DFT results

r2SCAN with HSE06 band edges gives germanium at the silicon position (GeSi) in α-quartz SiO$_2$ (space group P3$_2$21, trigonal) (atoms exchanged with reservoirs of the pure elements) (remark: not checked against measurements) a midgap formation energy of 3.92 eV and a lowest-formation-energy charge state at midgap of 0.00 e.
PBEsol predicts that B19 AuCd (remark: not checked against measurements) has a ballistic conductance per unit area across the (001) plane of 0.791 ×10¹⁵ S/m², a ballistic conductance per unit area across the (100) plane of 0.837 ×10¹⁵ S/m², a ballistic conductance per unit area across the (010) plane of 0.856 ×10¹⁵ S/m², a ballistic conductance per unit area across the (110) plane of 0.847 ×10¹⁵ S/m², a ballistic conductance per unit area across the (101) plane of 0.830 ×10¹⁵ S/m² and a ballistic conductance per unit area across the (011) plane of 0.814 ×10¹⁵ S/m².
DD-PBE0 predicts that an O vacancy in amorphous In-Zn oxide (In:Zn = 1:3) (153-atom sample no. 1, Fermi level at the conduction band minimum, against ½O2) (remark: a learned potential made the glass; not checked against measurements) has a sum of the lowest formation energy and the long-range migration barrier, charge +2 of 3.69 eV.
scalar-relativistic r2SCAN gives a free pair of neutral chlorine and lead atoms (μ < 0 if Pb is δ−, lowest-energy electronic solution found) a dipole moment with the atoms 1.3 Å apart of -2.03 D, a dipole moment with the atoms 1.4 Å apart of -2.20 D, a dipole moment with the atoms 1.5 Å apart of -2.12 D, a dipole moment with the atoms 1.6 Å apart of -1.85 D, a dipole moment with the atoms 1.8 Å apart of -0.89 D and a dipole moment with the atoms 2 Å apart of 0.36 D.